Calculated properties

compound & space group & system & functional & cell volume per atom [A^3/atom] \\
\hline
tetragonal Nb₂Mo₅ & I4/mmm & - & r2SCAN & 16 \\
trigonal Al₆N₂P₃As & P3m1 & +2% biaxial strain in the (0001) plane & LDA & 17 \\